First-principles data

HISS + one-dimensional multiphonon theory with HSE06 coupling run on β-silicon nitride, Tiᵢ, spin-polarized, total moment 1 μB at charge state -1 and 0 μB at charge state -2 (remark: one charge is never the lowest (negative U); a lower electronic state was found; such values missed their lab check badly, and real capture can be far faster) finished: direct multiphonon-emission cross section for conduction-band electron capture at 300 K, q = -1 = 1.8e-17 cm²
HISS + one-dimensional multiphonon theory with HSE06 coupling run on α-aluminium oxide in R3̄c, V_Al, spin-polarized, total moment 2 μB at charge state -1 and 1 μB at charge state -2, not the lowest-energy structure but a metastable one at charge state -1 (remark: from an extrapolated curve; near or past the s-wave limit, so it only shows fast capture; such values missed their lab check badly, and real capture can be far faster) finished: direct multiphonon-emission cross section for valence-band hole capture at 300 K, q = -2 = 3.8e-14 cm²
LC-ωPBE-D3(BJ)/SMD//B3LYP-D4 run on the aqueous cleavage of the Si-N bond of Si(NHSiH3)(NH2)2-NHSiH3 (a cluster model of silicon nitride) by H3PO4, 3 further explicit waters, etchant at 1 mol/L, associative path (remark: this method missed its lab check) finished: Gibbs free energy change from the separated reactants to the product complex at 25 °C = -57.2 kJ/mol
r²SCAN+rVV10 run on one W adatom on strained Cu(111) (ε_xx = ε_yy = +3%) finished: adatom–Cu bond length (shortest) at the lowest-barrier diffusion transition state = 2.47 Å, vertical distance above the clean surface's outermost atom at the saddle of the minimum-barrier hop = 1.90 Å, net atomic charge from Bader analysis at the saddle of the easiest hop = 0.25 e, Hirshfeld spin moment (absolute value) of the diffusing adatom at the top of the lowest hopping barrier = 3.70 μ_B
rev-vdW-DF2 run on reaction Rh(cod)(Cp)* → Rh(cyclo[CH2CH2CHCHCH2CHCHCH])(Cp)* + H* on Rh(111) precovered with 5.7 NH per nm², 1.57 nm² cell, cod: 1,5-cyclooctadiene finished: d_TS(C-H), breaking bond = 1.55 Å, ν_imag of the transition state (magnitude, slab frozen) = 883 cm-1, Bader charge on the adsorbate in the transition state (net) = -0.05 e, ZPE correction to E_a,fwd = -0.22 eV
r²SCAN+rVV10 run on SiO₂ with an amorphous structure, one H2O molecule, guest in the most stable position of one cell, its centre 2.82 Å from the nearest atom of the empty glass, nearest guest–host pair H–O at 2.39 Å (remark: not checked against measurements; a learned potential made the glass) finished: E_sol (vs. free gas, < 0 if bound) = -0.54 eV, zero-point energy correction to the solution energy = 0.06 eV
PBEsol at r²SCAN's lattice run on silicon (Si), (Oᵢ–Te_Si) defect complex, charge 0, Cs symmetry, local vibrational mode: the highest of 2, an asymmetric Si-O-Si stretch finished: ω_harm (64-site cell, 1 k-point) = 1053 cm-1
harmonic transition-state theory on RPBE//rev-vdW-DF2 run on Ru(acac)3(ad) → Ru(CH₃C(O)CHC(CH₂)O)(acac)2(ad) + H(ad) at the ruthenium (101̄5) surface, acac: acetylacetonate finished: lg(k_fwd/s⁻¹) at 200 °C = 6.0, lg(k_fwd/s⁻¹) at 300 °C = 7.1, lg(k_fwd/s⁻¹) at 400 °C = 7.9, log10 of the reverse rate coefficient in s⁻¹ per surface site at 300 °C, for unit coverages of the reacting species = 4.5, base-10 logarithm of the reactive sticking coefficient at 300 °C = -2.3
r²SCAN+rVV10 run on Mo(CO)₆ on clean Ir(111), adsorbed as the whole molecule, 0.98 per square nanometre (remark: at best metastable, as a reacted form is lower in r2SCAN+rVV10) finished: shortest Mo-Ir bond length between adsorbate and surface = 2.83 Å, shortest C-Ir bond length between adsorbate and surface = 1.91 Å, largest Mo-C bond length change upon adsorption = 0.339 Å, largest C-O bond length change upon adsorption = 0.032 Å
DD-PBE0 on r²SCAN geometries run on an extra Co atom in organosilicate glass (SiCOH) with one methyl group to each Si, mean over cells' lowest sites (remark: not checked against measurements; the glass is a bond-switching model) finished: trap level E_t − E_v (+/2+) = 3.99 eV
r²SCAN+rVV10 run on freestanding Hf₀.₅Zr₀.₅O₂ membrane with (110) faces and 12 cation layers, derived from the tetragonal P42/nmc polymorph, 3.6 x 3.6 x 5.2 Å reference cell for hkl, interleaved Hf and Zr planes, uncovered surfaces (remark: not checked against measurements; it may have no barrier to the lower form; only metastable) finished: mean nearest-neighbor cation–anion distance in cation layer 1 from the face with higher E_vac = 2.046 Å, mean nearest-neighbor cation–anion distance in cation layer 2 from the face with higher E_vac = 2.118 Å, mean nearest-neighbor cation–anion distance in cation layer 3 from the face with higher E_vac = 2.162 Å, mean nearest-neighbor cation–anion distance in cation layer 4 from the face with higher E_vac = 2.160 Å, mean nearest-neighbor cation–anion distance in cation layer 5 from the face with higher E_vac = 2.160 Å, mean nearest-neighbor cation–anion distance in cation layer 6 from the face with higher E_vac = 2.148 Å
ωB97M-V/SMD//B3LYP-D4 run on the aqueous reaction SiCl4 + H2O → HCl + SiCl3(OH), undissociated molecules at 1 mol/L in pure water, no explicit solvent (remark: checked against only a few measurements) finished: Δ_rG(25 °C) = -26.4 kJ/mol, electronic energy change of the reaction = -12.6 kJ/mol